Simulation summary

GeSe3Y4 [P2/c, #13] by DFT (PBEsol) → density of states N(E) averaged over approximately EF ± 0.4 eV 0.341 states/eV per atom